First-principles data

When a (110)-oriented surface of InNaFr₂F₆ [Fm3̄m, No. 225] (t_film = 9.5 Å) is calculated with HISS, the electron affinity χ is 1.97 eV.